Ni1 O6 Sr2 U1 in Fm-3m; HSE06; net spin moment 0.20 μ_B/atom
As4 Cd2 Si1 Sn1 in I-4, tin-site gallium, 1 in every 4 substituted; r2SCAN; energy of substitution 0.14 eV
Au1 Pt2 Sn6 in P-31m, (10-10) facet, 5.8 Å thick; LDA; density of electronic states g(E) within roughly 0.2 eV on either side of the Fermi level 0.448 states/eV per atom
Sb2 Sc2 Se3 Te3 in Cm, 2D slab, 1 layer thick; PET-OMAD-S+D3(BJ) (machine-learned potential); cleavage energy Ecl 0.79 J/m²
Pd8SbP2 in C2/m, Ag substituting for Pd (site 3 of 3), 12.5% Ag; HSE06; density of electronic states g(E) within roughly 0.4 eV on either side of the Fermi level 0.282 states/eV per atom
Al3 As4 Ga4 P3 in R3m; PET-OMat-S (machine-learned potential); compression modulus 68 GPa
Cd1 Hg2 Te6 Zn3 in Cm, neutral zinc vacancy (site 2 of 3), cell size N_atoms = 36; r2SCAN; calculated max. energy gap near EF 0.885 eV; calculated E_gap (HOMO-LUMO) 0.000 eV
Cs2 S4 Zn3 in Ibam, zinc-site aluminum (site 2 of 2), 1 in every 12 substituted; r2SCAN; calculated max. energy gap near EF 3.456 eV; calculated E_gap (HOMO-LUMO) 0.000 eV